Computed values

FeF5 (I41md)
functional: r2SCAN+U
cell volume per atom: 12.2 Å³/atom

Th3Mo2Os5 (No. 123)
functional: DFT (r2SCAN)
cell volume per atom: 19.1 Å³/atom

Ru2SiO7 (No. 15)
functional: r2SCAN+rVV10
density ρ: 5.28 g cm⁻³
energy relative to competing phases: 71 meV atom⁻¹
cohesive energy of the solid: 5.41 eV/atom

Mn2HfSnO6 (No. 146)
functional: r2SCAN+U+rVV10
shear modulus G: 59 GPa
Young's modulus: 157 GPa

TiRuTeO7 (No. 2)
functional: r2SCAN+rVV10
largest atomic magnetic moment: 0.96 Bohr magnetons
saturation magnetisation μ_0M_s: 0.00 T

RbTlI2Br2 (No. 15)
functional: hybrid DFT (HSE06)
formation energy: -0.94 eV/atom

orthorhombic germanium monosulfide
functional: AFQMC on cohesion (with the RPA's size correction)
AFQMC cohesive energy: 3.78 eV/atom
correlation share of E_coh: 54 %
measured: cohesive energy 715 kJ/mol (heats of formation)

InSbO3 (No. 148)
functional: r2SCAN+rVV10
cell volume per atom: 16.0 Å³/atom

BeCN2 (No. 57)
functional: the RPA on formation and cohesion (on r2SCAN's orbitals)
formation energy from exact exchange plus RPA correlation (EXX+RPA): -0.50 eV/atom
RPA cohesive energy: 5.46 eV/atom

Mg2Ga2PN5 (No. 29)
functional: r2SCAN+rVV10
theoretical min. direct gap: 2.85 eV

Ti2CrAl5(112) slab (No. 123)
functional: DFT (r2SCAN)
work function Φ: 4.46 eV

Nb2OTe2 (No. 11)
functional: r2SCAN+rVV10
remark: the magnetic order is undecided
largest atomic magnetic moment: 0.09 Bohr magnetons
saturation magnetisation μ_0M_s: 0.01 T
absolute spin polarisation at the Fermi level: 27 %
energy advantage of parallel spin alignment over the best alternative arrangement: 4 meV per magnetic atom

BiSc2F3 (P2/m)
functional: r2SCAN+rVV10
density ρ: 5.09 g cm⁻³
cohesive energy of the solid: 5.37 eV/atom
density of states at the Fermi level: 0.048 per eV per atom

ThCuAsSe (No. 14)
functional: hybrid DFT (HSE06)
theoretical VBM–CBM gap: 0.95 eV

Fe3Ge (Pm-3m)
functional: r2SCAN+rVV10
density ρ: 8.20 g cm⁻³
energy relative to competing phases: -21 meV atom⁻¹
cohesive energy of the solid: 4.80 eV/atom
density of states at the Fermi level: 0.35 per eV per atom

K2NiF4-type calcium orthogermanate
functional: DFT (r2SCAN)
theoretical VBM–CBM gap: 4.03 eV